DFT results

Within PBE, Ag [Fm-3m] (remark: doubtful: it includes the strain energy of another functional's geometry) is found to have an energy relative to the P63/mmc structure of 2.13 meV/atom.
Li3Ge [Fm-3m] was studied in PBEsol (remark: doubtful), where its volume equals 15 Å³/atom.
Within PBE, PtHfS4 [P2/m, no. 10] (uniaxial [100] strain of -1%) is found to have a calculated band gap of 0.7 eV.
Within HSE06, Ti3Sr2BaO9 [P-3m1, no. 164] is found to have a calculated band gap of 3.2 eV.
Within PET-OMat-S (machine-learned potential), ordered In0.5Al0.5GaS3 [Cm, no. 8] (uniaxial [010] strain of +1.5%) is found to have an energy relative to the unstrained cell of 1.485 meV/atom and a uniaxial stress, positive in tension of 1.511 GPa.
Within PBE, IrRhO4 [Cmmm, no. 65] (-1% (100) biaxial strain) is found to have a lattice constant a of 6.420 Å, a lattice constant b of 6.380 Å, a lattice constant c of 3.120 Å, a density of 9.332 g/cm³, a mean distance to the nearest neighbour of 1.962 Å and a shortest distance from Ir to its first shell of neighbours of 1.956 Å.
BiCd2AsS6 [P-31m, no. 162] (P-31m atomic arrangement with 67% mixed pairs) was studied in PBE, where its lattice constant a equals 6.608 Å, its lattice constant c equals 6.787 Å, its density equals 4.536 g/cm³ and its mean distance to the nearest neighbour equals 2.528 Å.
marcasite-type RuAs2 [Pnnm] (at 8 GPa) was studied in PBEsol (remark: without LO-TO splitting), where its highest zone-center phonon equals 324 cm-1.
MgCdZn2Te4 [Pm] was studied in PET-OMAD-S+D3(BJ) (machine-learned potential), where its shear modulus (Hill average) equals 17.16 GPa, its Young's modulus (Hill average) equals 45.88 GPa, its Poisson's ratio (Hill average) equals 0.337, its longitudinal speed of sound in a polycrystal equals 3.578 km/s, its transverse speed of sound in a polycrystal equals 1.775 km/s and its elastic Debye temperature equals 191.6 K.
HfGe4SiN8 [R3m, no. 160] (-0.8% (10-10) biaxial strain) was studied in PBEsol, where its calculated band gap equals 2.0 eV.
ordered GaTe0.5Se0.5 [P-3m1, no. 164] (P-3m1 atomic arrangement with 15% mixed pairs) was studied in PBE+D3(BJ), where its density equals 5.268 g/cm³, its mean distance to the nearest neighbour equals 2.517 Å, its lattice constant a equals 3.935 Å and its lattice constant c equals 32.55 Å.
NbMoW2S4Se4 [P-6m2] was studied in MACE-MPA-0 (machine-learned potential) (remark: doubtful: it includes the strain energy of another functional's geometry), where its formation energy equals -0.7 eV/atom.
Within PBE, Cd7HgSe8 [P3m1] is found to have a volume of 30 Å³/atom.
Within PET-OMat-S (machine-learned potential), Zn2SSe [P3m1] (+2% biaxial strain in the (0001) plane, other dimensions held) is found to have an energy relative to the unstrained cell of 7.798 meV/atom and a mean in-plane stress, positive in tension of 2.712 GPa.
Within PW91, a sheet of WSe2 is found to have an electron affinity of 3.6 eV.
TlCsF3 [Fm-3m, no. 225] was studied in PET-OMat-S (machine-learned potential), where its volume equals 23 Å³/atom.
Within LDA, zinc-blende GaSb [F-43m] is found to have a lattice constant a of 6.044 Å, a density of 5.760 g/cm³, a mean distance to the nearest neighbour of 2.617 Å, a shortest distance from Sb to its first shell of neighbours of 2.617 Å and a longest distance from Sb to its first shell of neighbours of 2.617 Å. In experiments on it, a = 6.12 Å (zincblende, 293 K) and the density is 5.6137 g/cm³ (single crystal, 298 K).
Within PBEsol, AlGa2BN4 [Pm, no. 6] is found to have a lattice constant a of 4.271 Å, a lattice constant b of 2.991 Å, a lattice constant c of 6.024 Å, a density of 5.033 g/cm³, a mean distance to the nearest neighbour of 1.745 Å and a β of the conventional cell of 90.09 °.
A two-dimensional structure of MoW2S5Se was studied in PBEsol (remark: doubtful), where its ionization potential equals 5.5 eV.
Zn2MgS3 [Pmm2, no. 25] was studied in PBE, where its volume equals 21 Å³/atom.
Within PW91, MgSc2Si2O8 [P-3c1] (remark: doubtful: it includes the strain energy of another functional's geometry) is found to have a formation energy of -3.0 eV/atom.
MoW2S4Se2 [P3m1, no. 156] (+2% uniaxial deformation along [0001], cell otherwise fixed) was studied in PBE+D3(BJ) (remark: doubtful), where its electron effective mass equals 0.57 m_e.
Zr2HfSiO8 [Pmmm, no. 47] was studied in r2SCAN, where its hole mass (harmonic mean over directions) equals 2.554 m_e.
ordered In0.75Ga0.25P [I-42m, no. 121] was studied in r2SCAN, where its volume equals 20 Å³/atom.
Within PBE, VNbO5 [Pmn21, no. 31] (uniaxial [010] strain of -2%) is found to have a volume of 13 Å³/atom.
Within MACE-MPA-0 (machine-learned potential), NbKO3 [Pm-3m, no. 221] (+1% (001) biaxial strain) (remark: without LO-TO splitting) is found to have a highest zone-center phonon of 446 cm-1. Measurements on unstrained NbKO3 (cubic, Pm-3m) find a highest zone-centre phonon of 815 cm⁻¹ (1180 K, LO3 mode, IR reflectance).
TeI2 [P42/mnm] (at 0.5 GPa) was studied in HSE06@PBE, where its calculated band gap equals 0.9 eV.
Within PBE, ordered Ta0.5Nb0.5As0.5P0.5 [Pmm2, no. 25] (+1.5% (001) biaxial strain) (remark: doubtful) is found to have a density of states within about 0.2 eV of the Fermi level of 0.105 states/eV per atom.
ordered ZnSnP1.5As0.5 [C2, no. 5] (+1% (010) biaxial strain) was studied in GLLB-SC, where its hole mass (harmonic mean over directions) equals 0.166 m_e.
ordered Ba0.5Sr0.5Mg2Bi2 [P-3m1, no. 164] (uniaxial [1-100] strain of -1.2%) was studied in PBE, where its mean transverse strain equals 0.311 %.
A two-dimensional structure of Al2ZnS4 was studied in HSE06@PBE, where its calculated smallest direct gap equals 2.849 eV.
GeMoS4 [Imma, no. 74] was studied in PET-MAD-S 1.6 (machine-learned potential), where its lowest optical phonon at the zone centre (negative if imaginary) equals -80.92 cm⁻¹.